DFT results

Within r2SCAN+rVV10, PuSb (P4/mmm) is found to have a Sb-site Vzz of 31.7 ×10²¹ V/m², a magnitude of CQ(Sb) of 416 MHz and a highest Sb NQR frequency of 125 MHz.
Within r²SCAN, the 193Ir Mössbauer spectrum of Y4Rh2Ir (R-3m) is found to have an Ir quadrupole splitting of -0.10 mm/s.
Within r2SCAN with HSE06 band edges, a Mg-site vacancy in hexagonal magnesium imide (P6/m) (Wyckoff position 6j (0.07, 0.43, 0)) is found to have an E_ZPL (electron capture, initial charge +2) of 2.31 eV.
A neutral Ti vacancy in B11 TiAg (P4/nmm) (Ti-rich) was studied in r²SCAN, where its defect formation energy without geometry optimisation equals 3.02 eV.
Valence-band holes in monoclinic K₄Na₂TeO₆ (P2₁/c) was studied in HSE06 with spin–orbit coupling (remark: The holes are so heavy that they may hop rather than move in bands, which the calculation assumes), where its (PF/τ)_max (300 K) equals 6.5 ×10¹⁰ W/(m K² s), its (PF/τ)_max (600 K) equals 6.3 ×10¹⁰ W/(m K² s) and its (PF/τ)_max (900 K) equals 5.3 ×10¹⁰ W/(m K² s).
Within HSE06 with spin–orbit coupling, valence-band holes in monoclinic Ba₃Ge₂N₂ (P2₁/m) is found to have an absolute Seebeck coefficient S(T = 300 K) at doping level N = 1e+18 cm⁻³ of -5 μV/K and an absolute Seebeck coefficient S(T = 300 K) at doping level N = 1e+21 cm⁻³ of -7 μV/K.
tetragonal Nb₂CoPt (P4/mmm) was studied in r²SCAN, where its quadrupole asymmetry parameter for niobium equals 0.62 and its Co-site Vzz equals 0.40 ×10²¹ V/m².
Within HSE06 with spin–orbit coupling, the junction between GaN and InₓAl₁₋ₓN (x = 0.3125), (10−10) orientation, at the in-plane lattice constant of GaN (remark: the electron barrier from the first layer into the second missed its lab check) is found to have a theoretical energy gap of In₀.₃₁₂₅Al₀.₆₈₇₅N of 3.229 eV.
The 197Au Mössbauer spectrum of La2Pd4AuSi3 (P-4m2) was studied in r²SCAN, where its Au quadrupole splitting equals 1.82 mm/s, its Au-site Vzz equals 17.2 ×10²¹ V/m² and its quadrupole asymmetry parameter for gold equals 0.00.
Within r2SCAN+rVV10, tetragonal Sr₂Rh₃AuBi₄ (P-4m2) is found to have a magnitude of CQ(Au) of 49.6 MHz and a highest Au NQR frequency of 24.8 MHz.
Within r²SCAN, rhombohedral lanthanum tungsten nitride (R3c) is found to have an electron effective mass including polaronic renormalisation of 1.4 mₑ.
Within r²SCAN, Au-197 Moessbauer spectrometry of orthorhombic Sc₂AuZn (Pmmn) is found to have an Au quadrupole splitting of 1.11 mm/s, an Au-site Vzz of 10.1 ×10²¹ V/m² and a quadrupole asymmetry parameter for gold of 0.46.
Within r2SCAN+U+rVV10, Mn(NH3)2Cl2 (C2/m) is found to have an antiferromagnetic transition temperature of 9.8 K, a Curie–Weiss temperature of -18 K, a maximum spin wave speed c_max of 0.82 km s⁻¹ and a lowest magnon velocity of 0.61 km s⁻¹. Experimentally, Mn(NH3)2Cl2 (Cmmm) has a Curie-Weiss temperature of -1 K (Curie-Weiss fit above 1.8 K).
Within r2SCAN+rVV10, monoclinic K₂Au₂Se₃ (C2/c) is found to have a magnitude of CQ(Au) of 659 MHz and a highest Au NQR frequency of 329 MHz.
hexagonal Zr₃PtCu₂Al₃ (P-62m) was studied in r²SCAN, where its Pt-site Vzz equals -12.9 ×10²¹ V/m² and its quadrupole asymmetry parameter for platinum equals 0.00.
Within r2SCAN with HSE06 band edges, Sb on Sn's site in AlSnSbO6 (P-31c) (in the growth that favours it most) (remark: further charges may be stable) is found to have a formation energy (EF = Eg/2) of -0.72 eV.
trigonal Cu₂GaRuO₄ (P-3m1) was studied in r²SCAN, where its formation energy from the elements equals -1.1 eV/atom.
Within r2SCAN+rVV10 with HSE06 band edges, a film of zinc-blende BN(100) on orthorhombic CsPbBr₃(010) (remark: this method missed its lab check) is found to have a conduction band lineup (BN measured from CsPbBr₃) of 3.67 eV.
Within r2SCAN with HSE06 band edges, the Sc self-interstitial in tetragonal scandium tellurate (P4₂/mnm) (under the most favorable growth conditions for the defect) is found to have an E_f(q = +2, EF = E_VBM) of 0.38 eV and an E_f(q = +1, EF = E_VBM) of 2.38 eV.
Au-197 Moessbauer spectrometry of trigonal PtAu₂Bi₆ (P-31m) was studied in r2SCAN+rVV10, where its Au quadrupole splitting equals -0.27 mm/s, its Au-site Vzz equals -2.58 ×10²¹ V/m² and its quadrupole asymmetry parameter for gold equals 0.00.
Within r²SCAN, kappa-phase Hf₉Mo₄S is found to have a universal elastic anisotropy index of 2.9.
Within r2SCAN with HSE06 band edges, interstitial B in PKU-5 (Al4B6O15) (remark: further charges may be stable) is found to have a trap level Et − Ev (+3/+1) of 2.76 eV, a trap depth Ec − Et (+3/+1) of 5.00 eV, a trap level Et − Ev (+1/0) of 3.86 eV and a trap depth Ec − Et (+1/0) of 3.90 eV.
Within r2SCAN+rVV10, CuZn(110) bonded to TiO₂(110) (rutile structure) (remark: this method failed a lab check: a work of adhesion's change between two substrates) is found to have an interface separation energy of 0.76 J/m^2, a Wad (capped at 2γ_metal) of 0.76 J/m^2 and a wetting angle of 122 deg.
Within r2SCAN with spin–orbit coupling, MnPt3Cu (Cmcm) is found to have a magnetocrystalline anisotropy energy per unit volume of 2.19 MJ/m³ and a magnetic anisotropy ΔE of 0.97 meV per magnetic atom.
rhombohedral TaNb₂VSe₈ (R3m) was studied in r2SCAN with spin–orbit coupling, where its mL(Ta) with spins along the a direction equals -0.012 Bohr magnetons.
monoclinic Fe₂Ni₈Al (C2/m) was studied in r2SCAN with spin–orbit coupling, where its μ_orb of Fe (spins ∥ [1 0 −0.81]) equals 0.055 Bohr magnetons and its Fe orbital moment for magnetization along the b axis equals 0.052 Bohr magnetons.
Within r2SCAN+U, tetragonal holmium chromate (I4₁22) is found to have a root-mean-square displacement of Ho along one axis at 0 K of 0.030 Å, a root-mean-square displacement of Cr along one axis at 0 K of 0.036 Å and a root-mean-square displacement of O along one axis at 0 K of 0.060 Å.
Within r²SCAN, Y3Ru2Hg (P4/mmm) is found to have a magnitude of CQ(Hg) of 60.9 MHz and a highest Hg NQR frequency of 30.5 MHz.
Within r2SCAN with spin–orbit coupling, valence-band holes in tetragonal Ba₂ZnGe₂O₇ (P-42₁m) is found to have a (PF/τ)_max (300 K) of 5.6 ×10¹⁰ W/(m K² s), a (PF/τ)_max (600 K) of 11 ×10¹⁰ W/(m K² s) and a (PF/τ)_max (900 K) of 12 ×10¹⁰ W/(m K² s).
Within r2SCAN with spin–orbit coupling, rhombohedral Hf₃Mn₂Fe₇ (R-3m) is found to have a magnetocrystalline anisotropy energy per unit volume of -1.99 MJ/m³ and a magnetic anisotropy ΔE of -0.23 meV per magnetic atom.
A W interstitial in zinc-blende GeSi (F-43m) was studied in HSE, where its trap level Et − Ev (+1/0) equals 0.37 eV and its trap depth Ec − Et (+1/0) equals 0.73 eV.
orthorhombic Ti₃VN₄ (Cmmm) was studied in r2SCAN with spin–orbit coupling, where its magnetocrystalline anisotropy energy per unit volume equals 0.0042 MJ/m³ and its magnetic anisotropy ΔE equals 0.0020 meV per magnetic atom.